copper (space group Fm-3m, No. 225), solute Si on the (111) surface, vicinal (332) face without reconstruction, 11.7 Å terraces separated by close-packed B ledges (triangular microfacets), one Si solute per 7.6 Å of ledge, replacing an outermost-layer Cu atom at the foot of the ledge; PBEsol (remark: converged only to about 0.04 eV); change in the work function from the clean surface's 0.06 eV